Crystal	Case	Theory	Remark	Result
a-Al₂O₃ (7.2 OH/nm²)	reaction O-H* + MoCl5 → O-MoCl4* + HCl at a full inhibitor layer of ethanol (bound by EtOH + OH* → C2H5O* + H2O; 5.4 per nm²), lateral cell area: 1.11 nm²	HSE06-D3(BJ)//r2SCAN+rVV10	not checked against measurements; one patch of a glass that a learned potential made; the slab has a lower form	reaction energy between isolated reactants and isolated products -0.20 eV
the reaction NbCl2* → NbCl* + Cl* on Si-terminated NbSi2(10-12)	-	RPBE//rev-vdW-DF2	this method puts whole depositions too far uphill; the surface itself rearranges	reaction energy relative to isolated adsorbed species, without coadsorbate interactions -0.66 eV
CH₂NH(a) → CH₂N(a) + H(a) on CoAl(110)-Al/Co	-	optB88-vdW//rev-vdW-DF2	not checked against measurements	reaction energy relative to isolated adsorbed species, without coadsorbate interactions -0.65 eV
cyclo[CH(SiH₂)CHCHCHCH]* -> (Cp)* + SiH₂* on Si-terminated TaSi₂(101̄2)	-	optB88-vdW//rev-vdW-DF2	not checked against measurements	reaction energy relative to isolated adsorbed species, without coadsorbate interactions 0.44 eV
Ru(0001) with 4.0×10¹⁴ cm⁻² F adsorbed on the terrace	etch step *RuF + *F → RuF2(g) (the Ru is an adatom, and takes F from the terrace), lateral cell area of 1.01 nm²	RPBE//r2SCAN+rVV10	not checked against measurements; the open-shell product is less sure	reaction energy to the separated products 3.10 eV; energy to desorb the gaseous product 2.77 eV; energy to desorb the gaseous product from its lowest-energy adsorbed form found 2.74 eV
α-cristobalite SiO₂ cut along the (101) plane and hydroxylated to 4.9 Q³ Si–OH groups per nm²	etch step (*O)3ZrF + HF(g) + H2O(g) → (*O)2ZrF2···*OH + H2O(g) (HF adding across the Zr-O back bond, with H2O as the proton's relay; Zr in place of the reacting Si atom), periodic slab with a lateral area of 1.63 nm²	RPBE//r2SCAN+rVV10	not checked against measurements	ΔE_rxn with reactants and products at infinite separation -0.50 eV; reaction energy from separated reactants to separated products at the most favorable site found -0.92 eV; ΔE (separated reactants → adsorbed products) -0.99 eV
Ta(NH)Br* → Ta(NH)* + Br* on the N-terminated ε-TaN(101̄1) surface	-	rev-vdW-DF2	this method puts whole depositions too far uphill	reaction energy relative to isolated adsorbed species, without coadsorbate interactions 0.17 eV
amorphous SiC:H with a hydrogen content of 42 at.% (simulation cell Si₄₀C₄₄H₆₀)	reaction Si-H + H2 → Si-H + H2 of one molecule with one Si-H bond, for one representative 1.48 Å bond, attacked Si with Si–H 1.48 Å and Si–C 1.85, 1.87 and 1.89 Å, leaving H bonded to 1 Si	r2SCAN+rVV10	this method missed its lab check on reaction energies; the glass is a bond-switching model; an exchange, so it measures only a rearrangement of the glass	ΔE_r (free gas + empty glass → reacted glass + free gaseous byproduct, < 0 if favorable) 0.00 eV
OCHC(O)O(ads) → CHC(O)O(ads) + O(ads) on the Cu(111) surface	-	rev-vdW-DF2	not checked against measurements	reaction energy relative to isolated adsorbed species, without coadsorbate interactions 0.97 eV
the reaction CHNH* → CH* + NH* on Ni/Si-terminated NiSi(111)	-	rev-vdW-DF2	not checked against measurements	reaction energy relative to isolated adsorbed species, without coadsorbate interactions -0.38 eV
the reaction SiHN(C(CH3)(NCH3))(CH3)* → Me-amd* + SiH* on Si-terminated MnP-type RhSi(011) (axes b < a < c)	Me-amd: N,N'-dimethylacetamidinate	optB88-vdW//rev-vdW-DF2	not checked against measurements	reaction energy relative to isolated adsorbed species, without coadsorbate interactions 0.36 eV
a-Si₃N₄ surface bearing 4.3 NH₂ groups and 4.3 NH groups per nm²	reaction [C2H3O2]* + MoF6 → F* + [C2H3O2]MoF5 at a full inhibitor layer of acetic acid (bound by AcOH + NH2* → C2H3O2* + NH3; 4.3 per nm²), lateral cell area: 1.16 nm²	r2SCAN+rVV10	not checked against measurements; its edge-sharing tetrahedra may be unusually reactive; one patch of a glass that a learned potential made; the slab has a lower form	reaction energy with the products still adsorbed, referenced to the separated reactants -0.80 eV; reaction energy between isolated reactants and isolated products -0.21 eV
Si₄₄N₆₂H₂₆ model of a-SiN:H with 20% hydrogen content	reaction Si-H + H2S → Si-SH + H2 of one molecule with one Si-H bond, at one 1.48 Å Si–H bond selected for a low product energy, attacked Si coordinated by 1 H and 3 N, leaving H by 1 Si	PBE0-D3(BJ) on r2SCAN+rVV10 geometries	the same calculation in r2SCAN+rVV10 missed its lab check on reaction energies; the glass is a bond-switching model	ΔE_r (free gas + empty glass → reacted glass + free gaseous byproduct, < 0 if favorable) -0.98 eV
bare TiN(100)	reaction HfCl4 → HfCl4* (between the inhibitors) at a full inhibitor layer of acetylacetone (enol) (bound by Hacac → C5H7O2* + ½ H2; 3.4 per nm²), less one molecule per cell,, 1.78 nm² cell	r2SCAN+rVV10	not checked against measurements	reaction energy with the products still adsorbed, referenced to the separated reactants -2.33 eV
Ge(001)-(2×1) with all other surface sites capped by H	reaction Ge2H6(g) → GeH3* + GeH3* (dissociative adsorption; GeH3 goes to the Sn atom and GeH3 to the Ge atom) at the two atoms of one dimer (bare Ge and bare Sn), 2.56 nm² slab cell	HSE06-D3(BJ)//r2SCAN+rVV10	not checked against measurements; other bonds change too; the product isn't quite the equation's	energy change on going from the separated reactants to the product -0.65 eV
Si(001) 2×1 surface without co-adsorbates	reaction SiHCl2* → SiHCl* + Cl* (decomposition of an adsorbed fragment; the group's Cl moves to a surface Si atom that is three or more bonds from its site, and its Si atom bonds to a surface Si atom that is two bonds from its site) at the two atoms of one dimer (Si-SiHCl2 and Si-H), 2.36 nm² slab cell	RPBE//r2SCAN+rVV10	not checked against measurements; a state with two lone dangling bonds may have a lower, spin-polarized form	E_rxn -0.29 eV
the reaction CH2C* → CH2* + C* on Si-terminated TiSi(210) (axes b < c < a)	-	RPBE//rev-vdW-DF2	not checked against measurements; the surface itself rearranges	reaction energy relative to isolated adsorbed species, without coadsorbate interactions 0.83 eV
surface reaction CH₃C(O)CHCHCHCH(ads) + O(ads) → CH₂C(O)CHCHCHCH(ads) + OH(ads) on Ir(211)	-	r2SCAN+rVV10//rev-vdW-DF2	not checked against measurements	reaction energy relative to isolated adsorbed species, without coadsorbate interactions -0.51 eV
HfSi(210) surface reaction CH₃CHC* → CH₂CHC* + H* (Si-terminated slab, cell edges b < c < a)	-	r2SCAN+rVV10//rev-vdW-DF2	not checked against measurements	reaction energy relative to isolated adsorbed species, without coadsorbate interactions 0.11 eV
NiAl(110), Al/Ni-terminated: cyclo[CH₂CH₂CH₂CHCH]* → cyclo[CH₂CH₂CHCHCH]* + H*	-	optB88-vdW//rev-vdW-DF2	not checked against measurements	reaction energy relative to isolated adsorbed species, without coadsorbate interactions 0.57 eV
the reaction CH3CH2C* → CH3CHC* + H* on Si-terminated IrSi(011) (axes b < a < c)	-	RPBE//rev-vdW-DF2	not checked against measurements	reaction energy relative to isolated adsorbed species, without coadsorbate interactions 0.06 eV
hydrogenated amorphous silicon carbonitride (SiCN:H) with 39% H (modelled as Si36N22C28H54)	reaction Si-N + CH3OH → Si-OCH3 + H-N of one molecule with one Si-N bond, lowest found in a search over such bonds	r2SCAN on r2SCAN+rVV10 geometries	the same calculation in r2SCAN+rVV10 missed its lab check on reaction energies; the glass is a bond-switching model	energy of reaction from the separated gas molecule and glass, negative when energetically favored -1.58 eV
surface reaction CH₃NCH₂(ads) + O(ads) → CH₃NCH(ads) + OH(ads) on Mo(110)	-	r2SCAN+rVV10//rev-vdW-DF2	not checked against measurements	reaction energy relative to isolated adsorbed species, without coadsorbate interactions 0.42 eV
reaction Mo((CH3)3CN)2(HN(CH3)2)(N(CH3)2)N* → Mo((CH3)3CN)2(N(CH3)2)N* + HN(CH3)2* on Mo/N-terminated β-Mo2N(001)	-	rev-vdW-DF2	this method puts whole depositions too far uphill; the program warned about an electronic state	reaction energy relative to isolated adsorbed species, without coadsorbate interactions -1.49 eV
reaction cyclo[CH(SiH2)CHCHCHCH]* → (Cp)* + SiH2* on Sc/Si-terminated ScSi(010) (axes c < a < b)	-	RPBE//rev-vdW-DF2	not checked against measurements; the program warned about an electronic state	reaction energy relative to isolated adsorbed species, without coadsorbate interactions -0.93 eV
elementary step AlH₂(CH₃O)* + * → AlH₂* + CH₃O* on Al-terminated Al₃Ta(110)	-	r2SCAN+rVV10//rev-vdW-DF2	this method puts whole depositions too far uphill	reaction energy relative to isolated adsorbed species, without coadsorbate interactions 0.72 eV
OH-terminated a-WO₃ (4.1 OH/nm²) as a model for tungsten native oxide	reaction O-H* + HfCp2Me2 → O-Hf(C5H5)Me2* + CpH (HfCp2Me2 = bis(cyclopentadienyl)dimethylhafnium), lateral cell area: 1.46 nm²	optB88-vdW//r2SCAN+rVV10	not checked against measurements; one patch of a glass that a learned potential made	reaction energy between isolated reactants and isolated products -0.92 eV
amorphous HfO2 with 6.7 OH per nm²	reaction O-H* + RuCp2 → O-Ru(C5H5)* + CpH (RuCp2 = bis(cyclopentadienyl)ruthenium), 1.19 nm² cell	r2SCAN+rVV10	not checked against measurements; one patch of a glass that a learned potential made	reaction energy with the products still adsorbed, referenced to the separated reactants 0.28 eV; reaction energy between isolated reactants and isolated products 1.52 eV; ΔE_rxn (separated reactants → separated products, surface annealed) 1.27 eV; ΔE_des (gaseous product) 1.24 eV
reaction Ru(EtCp)2* → Ru(EtCp)* + (EtCp)* on Ru/Si-terminated CsCl-type RuSi(110)	-	optB88-vdW//rev-vdW-DF2	this method puts whole depositions too far uphill	reaction energy relative to isolated adsorbed species, without coadsorbate interactions -0.74 eV
H transfer from adsorbed cyclo[CH₂CH₂CH₂CHCHCH] to the Rh(111) surface to form adsorbed chd	chd: 1,3-cyclohexadiene	r2SCAN+rVV10//rev-vdW-DF2	not checked against measurements; the slab's lower magnetic state isn't used	reaction energy relative to isolated adsorbed species, without coadsorbate interactions -0.29 eV
CCHCHCHCHC* → 2 CHCHC* on Si-terminated Mo₃Si(110)	-	rev-vdW-DF2	not checked against measurements	reaction energy relative to isolated adsorbed species, without coadsorbate interactions -0.58 eV
bare amorphous InGaZnO4	etch step *Zn + *OH + HBr(g) → *Zn-Br + H2O(g) (HBr turning OH into H2O, with its Br going to Zn; once the site has reacted with 1 HBr), 1.16 nm² cell	rev-vdW-DF2//r2SCAN+rVV10	not checked against measurements; one patch of a glass that a learned potential made	ΔE (separated reactants → separated products) 0.42 eV